Calculated properties

We ran HSE06 hybrid DFT on AuIn3O6 in C2/m and found that its average volume per atom is 14.3 Å^3/atom.

We ran r2SCAN meta-GGA on ScZrP2 in R-3m and found that its average volume per atom is 18.6 Å^3/atom.